crystal  space group  case  theory  result
1.65 µm of Al3GaAs4, doped to 1e15 cm⁻³  -  -  diode avalanche simulation with ionisation coefficients from HSE06-matched PBE bands and PBE phonons  breakdown voltage (BV) 66.5 V
cubic Ba2ScSbO6  Fm-3m  ion: Cu, by: interstitial, directions: 1  r²SCAN (on a learned potential's structures, which DFT didn't relax again where its forces were small, with any size correction from that potential's own relaxations)  Cu interstitial migration energy E_m 0.93 eV
rhombohedral Sr2BiTaO6  R3  -  r²SCAN  mean atomic volume 15.1 Å³/atom
Ge: germanium with 2 C and 1 N added, and 4 Ge removed, in charge state −1, structure c2322c  -  -  Ours   (PBEsol)  energy relative to the starting structure -0.08 eV